Simulation summary

Ga$_2$Zn$_2$Au$_2$Mg [C2/m]
functional: r²SCAN
width of hyperbolic range: 0.00 eV
mean interband ε2 from 800 to 2500 nm: 23

LaGeTe$_3$ [P2$_1$/c]
functional: r2SCAN+rVV10
electrons per atom (filled shells, Te 5s): 1.8
band centre from the valence band top (filled shells, Te 5s): -10.60 eV
electrons per atom (filled shells, Te 5p): 4.3
band centre from the valence band top (filled shells, Te 5p): -2.09 eV

RhSr$_2$Ge$_2$ [C2/m]
functional: r²SCAN
reflectance (450 nm): 39 %
reflectance (550 nm): 44 %
reflectance (633 nm): 46 %
reflectance (650 nm): 46 %

NpNaCl$_5$ [C2/c]
functional: r2SCAN+rVV10
energy above hull: 53 meV/atom
cohesive energy: 3.94 eV/atom
density: 3.48 g/cm³
formation energy with spin-orbit coupling: -2.132 eV/atom

Au$_4$Ba [I4/mmm]
functional: r²SCAN
field gradient Vzz (Ba): 0.72 ×10²¹ V/m²
field gradient's asymmetry (Ba): 0.00
quadrupole coupling size (Ba): 4.10 MHz
highest NQR line (Ba): 2.05 MHz

Ba2PtAg2 [C2/m]
functional: r²SCAN
mean Bader basin volume (Ba): 29.6 Å³
mean Bader basin volume (Pt): 32.5 Å³
mean Bader basin volume (Ag): 31.3 Å³

PdGeSeS$_2$ [C2/m]
functional: HSE06
calculated band gap: 2.0 eV

AgPt$_2$Ca$_3$ [Cmmm]
functional: r²SCAN
states at Fermi level with spin-orbit coupling: 0.30 per eV per atom

Pd$_8$Sc$_2$Te [P4/mmm]
functional: r²SCAN
remark: metallic, and in good metals electrons carry most of the heat
bulk over shear modulus: 2.53
longitudinal sound speed: 4.82 km/s
transverse sound speed: 2.45 km/s
mean sound speed: 2.75 km/s
Debye temperature: 320 K
minimum lattice thermal conductivity: 0.83 W/(m K)

U$_3$BiO$_4$ [P4/mmm]
functional: r2SCAN+U
wavelength (dip in reflectance): 480 nm
reflectance (dip in reflectance): 23 %

CrCs$_2$Te$_3$O$_{12}$ [R$\bar{3}$m]
functional: r²SCAN
net magnetic moment: 0.0 μB per atom

Rh$_6$YAs$_4$ [P$\bar{6}$m2]
functional: r²SCAN
elastic constant (C11): 299 GPa
elastic constant (C12): 142 GPa
elastic constant (C13): 148 GPa
elastic constant (C33): 270 GPa
elastic constant (C44): 43.8 GPa

CsPO$_2$N$_2$H$_4$ [P4$_3$2$_1$2]
functional: r²SCAN
electron density of states mass: 0.45 m_e
effective density of conduction states at 300 K: 7.6e+18 per cm³
distance to the next conduction band: 0.60 eV
hole mass: 3.3 m_e
hole density of states mass: 3.1 m_e
effective density of valence states at 300 K: 1.4e+20 per cm³

tellurium dihydride [P2$_1$/m]
functional: r2SCAN+rVV10
mean Bader basin volume (H): 9.7 Å³
mean Bader basin volume (Te): 37.7 Å³

GdCmZr$_2$O$_7$ [Imma]
functional: r²SCAN
mean Bader basin volume (Gd): 14.7 Å³
mean Bader basin volume (Cm): 17.0 Å³
mean Bader basin volume (Zr): 10.1 Å³
mean Bader basin volume (O): 14.0 Å³

Hf2NbAg [P4/mmm]
functional: r²SCAN
mean Bader basin volume (Hf): 17.3 Å³
mean Bader basin volume (Nb): 21.1 Å³
mean Bader basin volume (Ag): 23.3 Å³

Sn$_3$ZnBa [I4mm]
functional: r²SCAN
volume: 29 Å³ per atom

Ca2ScTaN4 [P2/m, no. 10]
functional: r²SCAN
elastic constant (C46): 3.0 GPa

Zr$_5$SiSb$_2$ [I4/mcm]
functional: r²SCAN
reflectance (450 nm): 43 %
reflectance (550 nm): 43 %
reflectance (633 nm): 49 %
reflectance (650 nm): 49 %

Ta3Al3B [Fd-3m]
functional: r²SCAN
field gradient Vzz (Ta): -41.5 ×10²¹ V/m²
field gradient's asymmetry (Ta): 0.00
quadrupole coupling size (Ta): 3180 MHz
highest NQR line (Ta): 681 MHz
field gradient Vzz (B): -0.41 ×10²¹ V/m²
field gradient's asymmetry (B): 0.00

CsKFe2Br8 [P-1]
functional: r2SCAN+U+rVV10
volume: 37 Å³ per atom

Y6SbP2Te3 [C2/m]
functional: r2SCAN+rVV10
bulk modulus: 73 GPa

C$_{12}$H$_6$O$_2$S$_2$ [P2$_1$/c]
functional: r2SCAN+rVV10
electrons per atom (filled shells, S 3p): 3.8
band centre from the valence band top (filled shells, S 3p): -4.46 eV

Cr$_3$GeN [Cmcm]
functional: r²SCAN
nearest neighbours (Cr–N): 2.00 Å
nearest neighbours (Cr–Ge): 2.59 Å

NpCuBr$_6$ [C2]
functional: r2SCAN+rVV10
hole mass (along b): 12 m_e
hole mass (at 15° from c): 17 m_e
hole mass (at 15° from the normal to the bc plane): 34 m_e

Mo$_2$WTa$_3$ [P4/mmm]
functional: r²SCAN
mean Bader basin volume (Ta): 15.2 Å³
mean Bader basin volume (W): 19.0 Å³
mean Bader basin volume (Mo): 17.7 Å³

Na2MgSiO4 [Pc]
functional: r²SCAN
bulk over shear modulus: 2.11
longitudinal sound speed: 6.98 km/s
transverse sound speed: 3.76 km/s
mean sound speed: 4.20 km/s
Debye temperature: 538 K
minimum lattice thermal conductivity: 1.5 W/(m K)

C$_9$H$_{11}$Cl$_3$N$_2$O$_5$ [P$\bar{1}$]
functional: r²SCAN
r2SCAN gap without the coupling: 2.97 eV

calcium manganese oxide [Pnma]
functional: r2SCAN+U
Neel temperature: 48 K
mean field temperature: 71 K
Curie Weiss temperature: -93 K
magnon bandwidth: 16 meV
fastest magnon speed: 5.7 km/s
slowest magnon speed: 4.6 km/s
expt.: Néel temperature = 123 K (perovskite)

NaBa4Sb3O [I4/mcm]
functional: r2SCAN+rVV10
mean Bader charge (Na): 0.81 e
mean Bader charge (Ba): 1.31 e
mean Bader charge (Sb): -1.54 e
mean Bader charge (O): -1.45 e

K$_3$RbCs$_4$Cl$_8$ [R$\bar{3}$m]
functional: HSE06
calculated band gap: 6.3 eV

SnRuSc [I4/mmm]
functional: r²SCAN
calculated band gap with spin-orbit coupling: 0.00 eV